Computed values

MgY₂Ni₄Si₃ [P-4m2], ε_biax = +1% in the (110) plane | HSE06 | theoretical bandgap 0.00 eV
C₁₀H₅Cl₂NO₂ [P-1], at a pressure of 2 GPa | HSE06+D3 | theoretical bandgap 3.72 eV
UH₂O₄ [Cmce], +3% biaxial (100) strain at constant perpendicular cell length | r²SCAN | theoretical bandgap 2.29 eV
Fe₅SbAs₃ [Imm2] | HSE06 | theoretical bandgap 0.00 eV
Ta2Co2SiGe [Pm], on the lattice of Ta2Pt2SiGe | AM05 | theoretical bandgap 0.00 eV
YAgPb [P63/mmc] | HSE06 | theoretical bandgap 0.00 eV
ordered CaIn₀.₈Al₀.₂ [P4/mmm], at the lattice parameters of Ca₅Mg₄Al | rev-vdW-DF2 | theoretical bandgap 0.00 eV
BaNiIrSi₂ [I-4m2] | HSE06 | theoretical bandgap 0.00 eV
SbP [C2/m], at 2 GPa | r²SCAN | theoretical bandgap 0.00 eV
Fr₂AgF₆ [Fm-3m] | r²SCAN | theoretical bandgap 0.00 eV
Ru₂HfVN₄ [R3m] | r²SCAN | theoretical bandgap 0.00 eV
carbon tetrabromide [C2/c] | rVV10 | theoretical bandgap 2.34 eV
AsAl3N2P2 [P3m1], on the lattice of InAl3N2P2 | HSE06 | theoretical bandgap 0.35 eV
YRu₄Si₆ [I-42m] | HSE06 | theoretical bandgap 0.00 eV
NaHg₂GaS₄ [P1] | PBEsol | theoretical bandgap 0.57 eV
BaPt₂Si [Pmmn] | WC | theoretical bandgap 0.00 eV
Pt10NiPd [P2/m] | HSE06 | theoretical bandgap 0.00 eV
Ni₃Zn₃Ga₂ [Pmmm] | PBEsol | theoretical bandgap 0.00 eV
SrPtI6 [R-3m] | optB88-vdW | theoretical bandgap 0.24 eV
Pb₄CdTe₅ [C2/m], at a pressure of 4.5 GPa | HSE06 | theoretical bandgap 0.50 eV
Ag3In [I4/mmm], +0.8% uniaxial strain along [001] | MS2 | theoretical bandgap 0.00 eV
AgTlS₂ [Amm2] | r²SCAN | theoretical bandgap 0.00 eV; vs observed: AgTlS2 (phase not stated): band gap = 1.1 eV
WMo₂Se₆ [P-6m2] | DD-r²SCANH | theoretical bandgap 1.51 eV
Ti₃NbSi₂ [Cmmm] | OFR2 | theoretical bandgap 0.00 eV
Cs2Rb2AgAuP2 [C2] | r²SCAN | theoretical bandgap 1.25 eV
C₁₈H₁₀Te₄ [P-1] | OFR2 | theoretical bandgap 0.00 eV
PtGe₄S₃Te₂ [I4mm] | PBEsol | theoretical bandgap 0.00 eV
C6H8Cl2N2Ni [P2/c], at 3 GPa | rVV10 | theoretical bandgap 0.56 eV
InAsS2 [R-3m] | HSE06 | theoretical bandgap 0.00 eV
Ba2CdO3 [I4/mmm] | PBEsol | theoretical bandgap 1.61 eV
IrCoPbO₆ [P312] | PBEsol+DMFT | theoretical bandgap 0.00 eV
ZnBH₅ [C2/c] | LDA | theoretical bandgap 2.15 eV